Computed values

monoclinic In4AlAs5 (Cm), V_As× center (site 4 of 5), 30-atom cell; PBE (remark: doubtful: the moment doesn't fit the electron count, so bands are partly filled on this k-mesh); net μ_spin per cell: 0.554 Bohr magnetons; maximum site-projected spin moment: 0.034 Bohr magnetons
CdCuF4 (I4/mcm), Cr substituting for Cu, 1 in 4; PBE (remark: doubtful: the moment doesn't fit the electron count, so bands are partly filled on this k-mesh); net μ_spin per cell: 6.052 Bohr magnetons; maximum site-projected spin moment: 2.732 Bohr magnetons
monoclinic Ga2Te2S (Cc), V_Ga× center (next to 2 S and 2 Te), 40-atom cell; r2SCAN (remark: doubtful: the moment doesn't fit the electron count, so bands are partly filled on this k-mesh); net μ_spin per cell: 0.753 Bohr magnetons; maximum site-projected spin moment: 0.117 Bohr magnetons
double perovskite Na2LiAlH6, Pb_Li center, 1 in 4; PBE (remark: doubtful); net μ_spin per cell: 0.401 Bohr magnetons; maximum site-projected spin moment: 0.026 Bohr magnetons
rhombohedral AlGaO3 (R3c), V_Al× center, 40-atom cell; LDA; net μ_spin per cell: 3 Bohr magnetons; maximum site-projected spin moment: 0.321 Bohr magnetons
hexagonal Na3Li3Bi2 (P-6m2), Se_Bi center (next to 2 Li and 9 Na), 1 in 6; LDA (remark: doubtful); net μ_spin per cell: 0.001 Bohr magnetons; maximum site-projected spin moment: 0.000 Bohr magnetons
InGa5N6 (Pm), neutral Ga vacancy (site 2 of 5), 24-atom cell; LDA; net μ_spin per cell: 2.996 Bohr magnetons; maximum site-projected spin moment: 0.262 Bohr magnetons
trigonal MgCdPI (P3m1), P_I× center, under -1% of biaxial strain in the (0001) plane (on the ordered crystal's own axes), 36-atom cell; PBE (remark: doubtful: the moment doesn't fit the electron count, so bands are partly filled on this k-mesh); net μ_spin per cell: 0.916 Bohr magnetons; maximum site-projected spin moment: 0.066 Bohr magnetons
trigonal Ge3Br2I4 (P-3m1), V_Ge× center (next to 6 Br), 36-atom cell; LDA; net μ_spin per cell: 0.000 Bohr magnetons; maximum site-projected spin moment: 0.000 Bohr magnetons
2H-SiC (P63mc), P substituting for C, 1 in 24; PBEsol (remark: doubtful); net μ_spin per cell: 0.308 Bohr magnetons; maximum site-projected spin moment: 0.003 Bohr magnetons
rhombohedral MnFeC2O6 (R-3), Ga_C center, 1 in 8; PBEsol (remark: not the ground state); net μ_spin per cell: 37 Bohr magnetons
monoclinic hafnium oxide, Ta_Hf center, 25% Ta; revPBE; net μ_spin per cell: 0.998 Bohr magnetons; maximum site-projected spin moment: 0.578 Bohr magnetons
4H-zinc sulfide, Ga_Zn center (site 1 of 2), 1 in 16; HSE06 (remark: doubtful); net μ_spin per cell: 0.499 Bohr magnetons; maximum site-projected spin moment: 0.173 Bohr magnetons
orthorhombic chromium vanadate (Cmcm), Hf_V center, 16.7% Hf; PBE; net μ_spin per cell: 17 Bohr magnetons; maximum site-projected spin moment: 2.141 Bohr magnetons
W3MoO12 (P4mm), neutral W vacancy (site 3 of 3), 32-atom cell; revPBE (remark: doubtful: the moment doesn't fit the electron count, so bands are partly filled on this k-mesh); net μ_spin per cell: 5.807 Bohr magnetons; maximum site-projected spin moment: 0.887 Bohr magnetons
monoclinic InGa3Al2N6 (Cm), V_Ga× center (site 3 of 3), 36-atom cell; PBEsol+D3; net μ_spin per cell: 3 Bohr magnetons; maximum site-projected spin moment: 0.561 Bohr magnetons
tetragonal K2BrI (P4/mmm), S_Br center, 1 in 8; PBE; net μ_spin per cell: 1 Bohr magnetons; maximum site-projected spin moment: 0.398 Bohr magnetons
trigonal WMoS4 (P-3m1), Mo_i× center, 48-atom cell; PBE+D3(BJ) (remark: doubtful: the moment doesn't fit the electron count, so bands are partly filled on this k-mesh); net μ_spin per cell: 0.875 Bohr magnetons; maximum site-projected spin moment: 0.219 Bohr magnetons
orthorhombic HfZrTi2O8 (Cmm2), P_O center (site 2 of 4), 12.5% P; WC; net μ_spin per cell: 1 Bohr magnetons; maximum site-projected spin moment: 0.345 Bohr magnetons
C, N substituting for C in a sheet, 1 in 32; PBE (remark: doubtful: the moment doesn't fit the electron count, so bands are partly filled on this k-mesh); net μ_spin per cell: 0.556 Bohr magnetons; maximum site-projected spin moment: 0.049 Bohr magnetons
monoclinic SnGeSiN4 (Pm), Bi_Ge center (site 2 of 2), 1 in 4; PBE0 (remark: doubtful); net μ_spin per cell: 0.500 Bohr magnetons; maximum site-projected spin moment: 0.125 Bohr magnetons
cubic Ca4Te3Se (Pm-3m), Te_Ca× center (next to 6 Te), 32-atom cell; revPBE (remark: doubtful: the moment doesn't fit the electron count, so bands are partly filled on this k-mesh); net μ_spin per cell: 1.373 Bohr magnetons; maximum site-projected spin moment: 0.649 Bohr magnetons
2H-tungsten diselenide, Cl_Se center, under -0.5% of biaxial strain in the (0001) plane, 1 in 16; PBE+D3(BJ) (remark: doubtful); net μ_spin per cell: 0.224 Bohr magnetons; maximum site-projected spin moment: 0.037 Bohr magnetons
trigonal HfZrS2Se2 (P3m1), As_S center (next to 3 Hf), 1 in 8; PBE+D3(BJ) (remark: doubtful); net μ_spin per cell: 0.311 Bohr magnetons; maximum site-projected spin moment: 0.061 Bohr magnetons
trigonal InAlSeTe (P3m1), Co_In center (next to 1 Al and 3 Te), 1 in 8; rev-vdW-DF2 (remark: doubtful); net μ_spin per cell: 0.223 Bohr magnetons; maximum site-projected spin moment: 0.253 Bohr magnetons
orthorhombic BaTiO3 (barium titanate) (Cmm2), Cl_O center (6-fold site), under +2.4% of biaxial strain in the (110) plane, 1 in 18; r2SCAN (remark: doubtful); net μ_spin per cell: 0.186 Bohr magnetons; maximum site-projected spin moment: 0.039 Bohr magnetons
cotunnite-type calcium hydride (Pnma), H_i× center, 24-atom cell; r2SCAN; net μ_spin per cell: 1 Bohr magnetons; maximum site-projected spin moment: 0.089 Bohr magnetons
orthorhombic Cd3MnTe4 (Pmm2), I_Te center (next to 3 Cd and 1 Mn), 1 in 16; LDA (remark: doubtful); net μ_spin per cell: 0.062 Bohr magnetons; maximum site-projected spin moment: 4.565 Bohr magnetons
trigonal Cd3Hg3S2Se4 (P3m1), Sb_Se center (site 2 of 4), 8.33% Sb; HSE06 (remark: doubtful: the k-mesh, or the interpolation on it, may be too coarse); net μ_spin per cell: 0.000 Bohr magnetons; maximum site-projected spin moment: 0.000 Bohr magnetons
monoclinic NaVO2 (C2/m), v_Na× center, under +1.5% of biaxial strain in the (001) plane ({0001} on the underlying hexagonal axes), 36-atom cell; PBEsol (remark: not the ground state); net μ_spin per cell: 17 Bohr magnetons; maximum site-projected spin moment: 1.448 Bohr magnetons
orthorhombic GaSBr (Pmmn), V_Ga× center, 24-atom cell; PBE+D3(BJ); net μ_spin per cell: 1 Bohr magnetons; maximum site-projected spin moment: 0.179 Bohr magnetons
GeSi5 (P-3m1), Al substituting for Ge, 1 in 8; BLYP (remark: doubtful); net μ_spin per cell: 0.333 Bohr magnetons; maximum site-projected spin moment: 0.022 Bohr magnetons